Calculated properties

We ran r2SCAN on r2SCAN+rVV10 geometries on Mg_Al substitutional defect at the 180° DW on (21-30) in wz-AlN (IDB* kinked at intervals of 2½ cells, wall step carried by those kinks, +2% equibiaxial strain normal to P, charge -1, areal defect density on the wall of 1 per 82 Å²) (remark: not checked against measurements; uncorrected for its images' field, which can attract the wall) and found that its binding energy to the wall (positive if they attract) is 0.094 eV and its size of its energy difference between the two domains is 0.000 eV. When Gd in place of Hf paired with a vacancy of O at the 180° domain wall on (010) in polar orthorhombic (Pca21) HfO2 (with the tetragonal pattern reversed and the polar layers in register, which is locally Pbca, charge +1, defect at (0, 0, 0) and (0.25, -0.25, -0.25) of the non-polar parent's cell, 3-fold O site, one defect per 53 Å² of wall) is calculated with LDA on r2SCAN+rVV10 geometries (remark: not checked against measurements; the defect partly reverses its neighbours; the defect changes its form as the wall passes; a layer can be half reversed, so the wall's places are only nominal; the defect's form is only metastable; uncorrected for its images' field, which can attract the wall), the binding energy to the wall (positive if they attract) is -0.053 eV. We ran r2SCAN on r2SCAN+rVV10 geometries on substitutional lanthanum at the Zr site in the 180° polarization domain wall lying on (010) in Pca2_1 ZrO2 (same tetragonal distortion in both domains, no polar-layer offset, q = -1, defect at nonpolar parent coordinates (0, 0, 0), 54 Å² of DW per defect) (remark: not checked against measurements; the wall slides freely from some places; uncorrected for its images' field, which can attract the wall) and found that its binding energy to the wall (positive if they attract) is 0.205 eV. When substitutional hafnium at the Zr site in the 180° polarization domain wall lying on (100) in Pca2_1 ZrO2 (with the tetragonal pattern reversed and the polar layers in register, charge 0, defect at (0, 0, 0) of the non-polar parent's cell, one defect per 51 Å² of wall) is calculated with PBEsol on r2SCAN+rVV10 geometries (remark: not checked against measurements), the binding energy to the wall (positive if they attract) is 0.003 eV and the size of its energy difference between the two domains is 0.000 eV. We ran LDA on r2SCAN+rVV10 geometries on a vacant O site at the 180° domain wall lying in the (100) plane of the polar o-phase (Pca2₁) of Hf0.5Zr0.5O2 (unchanged tetragonal pattern, no offset of the polar layers, alternating (001) cation layers, defect of charge 0 at (0.25, 0.25, 0.25) in the nonpolar parent's unit cell, 4-coordinated O site, one defect per 51 Å² of domain wall) (remark: not checked against measurements; the fixed cell favours places midway through a step) and found that its binding energy to the wall (positive if they attract) is 0.009 eV. We ran r2SCAN on r2SCAN+rVV10 geometries on tin substituting for titanium at the 180-degree domain wall on (100) in tetragonal BaTiO3 (pseudomorphic to SrTiO3, q = 0, defect coordinates (0.5, 0.5, 0.5) referred to the non-polar parent structure, defect coverage of one per 65 Å² of wall) (remark: not checked against measurements; the defect partly reverses its neighbours) and found that its binding energy to the wall (positive if they attract) is 0.033 eV and its size of its energy difference between the two domains is 0.000 eV. When substitutional yttrium at the Hf site in the 180° polarization domain wall lying on (010) in Pca2_1 HfO2 (Pbca-like wall, tetragonal mode reversed, polar layers in registry, charge state -1, defect at (0, 0, 0) in the nonpolar parent cell, one defect per 53 Å² of wall) is calculated with HSE06 on r2SCAN+rVV10 geometries (remark: not checked against measurements; uncorrected for its images' field, which can attract the wall), the binding energy to the wall (positive if they attract) is 0.043 eV and the size of its energy difference between the two domains is 0.002 eV. When substitutional tantalum at the Hf site in the 180° polarization domain wall lying on (010) in Pca2_1 HfO2 (same tetragonal distortion in both domains, no polar-layer offset, q = +1, defect at nonpolar parent coordinates (0, 0, 0), 53 Å² of DW per defect) is calculated with r2SCAN+rVV10 (remark: not checked against measurements; uncorrected for its images' field, which can attract the wall), the binding energy to the wall (positive if they attract) is 0.209 eV and the size of its energy difference between the two domains is 0.001 eV.